| formula | space group | functional | remark | result |
|---|---|---|---|---|
| SrCaPb₂TeSe₃ | Pm | DFT (PBEsol) | doubtful | direction-averaged optical dielectric constant 9.317; long-wavelength refractive index n∞ averaged over polarisation directions 3.052 |
| K₂TlInCl₈ | I-4 | r2SCAN+D3(BJ)-ATM | - | direction-averaged optical dielectric constant 2.749; long-wavelength refractive index n∞ averaged over polarisation directions 1.658; birefringence Δn (ne − no) -0.011 |
| Ra₄SrO₅ | I4/m | SOGGA | - | direction-averaged optical dielectric constant 4.415; long-wavelength refractive index n∞ averaged over polarisation directions 2.101; birefringence Δn (ne − no) 0.007 |
| TiAuGa | F-43m | DFT (PBEsol) | doubtful | direction-averaged optical dielectric constant 24.55; long-wavelength refractive index n∞ averaged over polarisation directions 4.954 |
| Li2Ca4PNSe2 | I4/mmm | DFT (r2SCAN) | - | direction-averaged optical dielectric constant 6.001; long-wavelength refractive index n∞ averaged over polarisation directions 2.450 |
| Sc3Y2GaN6 | P3m1 | DFT (PBEsol) | doubtful | direction-averaged optical dielectric constant 7.619; long-wavelength refractive index n∞ averaged over polarisation directions 2.760 |
| LiGaS2 | I-42d | DFT (PBEsol) | - | direction-averaged optical dielectric constant 5.040; long-wavelength refractive index n∞ averaged over polarisation directions 2.245; birefringence Δn (ne − no) 0.072 |
| AgAlSiTe₃Se | P1 | DFT (r2SCAN) | - | direction-averaged optical dielectric constant 7.871; long-wavelength refractive index n∞ averaged over polarisation directions 2.806 |